Computed values

With GGA-PBEsol, we obtain for NbTa2Sb (space group P42/mmc, #131) a density of states within about 0.2 eV of the Fermi level of 0.457 states/eV per atom, a shear modulus (Hill average) of 91.31 GPa, a Young's modulus (Hill average) of 237.3 GPa, an elastic constant C11 of 372.0 GPa, an elastic constant C12 of 109.3 GPa and an elastic constant C13 of 114.9 GPa.
With WC, we obtain for MgCaBa (space group I4mm, #107) (remark: doubtful: it relaxed to a cell whose proportions differ from the given one's by over 8%) a density of states within about 0.2 eV of the Fermi level of 0.898 states/eV per atom, a mean Fermi velocity of 3.721 10⁵ m/s, a shear modulus (Hill average) of 11.21 GPa, a Young's modulus (Hill average) of 28.62 GPa, an elastic constant C11 of 29.81 GPa and an elastic constant C12 of 15.55 GPa.
Calculations on Zn2P (space group Fm-3m, #225) with r2SCAN+rVV10 yield a density of states within about 0.2 eV of the Fermi level of 0.519 states/eV per atom, a mean Fermi velocity of 7.670 10⁵ m/s, a Drude plasma energy (mean over directions) of 7.398 eV and a resistivity times mean free path, ρλ (mean over directions) of 7.671 10⁻¹⁶ Ω m².
With vdW-DF, we obtain for CaNi3ZnAl (space group P2/m) a density of states within about 0.2 eV of the Fermi level of 0.571 states/eV per atom.
Calculations on NiRhTi6 (space group Pm-3, #200) with GGA-PBEsol yield a density of states within about 0.2 eV of the Fermi level of 1.310 states/eV per atom.
As measured, SnMn3 (phase not stated) has an ordered moment of 3 μB (for Mn, approximate, non-collinear 120 degree order). Calculations on SnMn3 (space group Pm-3m, #221) with r2SCAN+rVV10 (remark: not the ground state) yield a density of states within about 0.2 eV of the Fermi level of 1.059 states/eV per atom, a mean Fermi velocity of 3.284 10⁵ m/s, a spin polarisation near the Fermi level of -61.70 % and a largest spin moment on one atom of 3.790 μB.
Calculations on SnCd4Se2Te3 (space group R3m) with HISS yield a density of states within about 0.2 eV of the Fermi level of 0.115 states/eV per atom.
Calculations on ordered Ti0.5Zr0.5GeSi (space group F222, #22) with r²SCAN yield a density of states within about 0.2 eV of the Fermi level of 0.341 states/eV per atom, a Drude plasma energy (mean over directions) of 5.275 eV and a resistivity times mean free path, ρλ (mean over directions) of 13.18 10⁻¹⁶ Ω m².
Calculations on CuBa2O3 (space group Immm, #71) (-1% [001] uniaxial strain) with r²SCAN yield a density of states within about 0.2 eV of the Fermi level of 0.113 states/eV per atom, an energy relative to the unstrained cell of 0.669 meV/atom and a uniaxial stress, positive in tension of -1.300 GPa.
Calculations on Hf3SSe4Te (space group P3m1, #156) (+1% [11-20] uniaxial strain) with r2SCAN+D3(BJ) yield a density of states within about 0.2 eV of the Fermi level of 0.143 states/eV per atom, an energy relative to the unstrained cell of 0.900 meV/atom and a uniaxial stress, positive in tension of 1.113 GPa.
With GGA-PBEsol, we obtain for HfZrMoRh (space group P4mm) a density of states within about 0.2 eV of the Fermi level of 0.818 states/eV per atom, a mean Fermi velocity of 3.350 10⁵ m/s, a shear modulus (Hill average) of 56.09 GPa, a Young's modulus (Hill average) of 152.4 GPa, an elastic constant C11 of 238.2 GPa and an elastic constant C12 of 180.3 GPa.
Calculations on Cu2AgSbSe4 (space group I-42m, #121) with mTASK yield a density of states within about 0.2 eV of the Fermi level of 0.065 states/eV per atom.
Calculations on GaPtCoTi (space group I-4m2, #119) (pressurized to 4 GPa) with PBEsol+SOC yield a density of states within about 0.2 eV of the Fermi level of 0.482 states/eV per atom.
With LDA, we obtain for CaMnSn (space group P4/nmm) (remark: not the ground state) a density of states within about 0.2 eV of the Fermi level of 0.924 states/eV per atom, a spin polarisation near the Fermi level of -36.64 % and a largest spin moment on one atom of 3.772 μB.
Calculations on InAg5Ge (space group P4/mmm, #123) with SCAN yield a density of states within about 0.2 eV of the Fermi level of 0.342 states/eV per atom.
Calculations on AgTi (space group Pmma, #51) (+2.4% equibiaxial strain in (010)) with LAK yield a density of states within about 0.2 eV of the Fermi level of 0.669 states/eV per atom, a mean Fermi velocity of 4.058 10⁵ m/s, a spin polarisation near the Fermi level of 3.72 % and a largest spin moment on one atom of 1.048 μB.